compound  space group  theory  remark  result
Au1 Ir1 Sr4  P4/mmm, #123  GGA-PBEsol  doubtful  e-ph resistivity at room temperature (I ∥ ab) 28.13 micro-ohm cm; e-ph resistivity at room temperature (I ∥ c) 35.03 micro-ohm cm; electron-phonon coupling strength λ 0.068; electronic mean free path at room temperature 36.84 nm
Fe1 Ir4  R-3m, #166  PET-OMat-S (machine-learned potential)  -  formation energy from the elements -0.01 eV atom⁻¹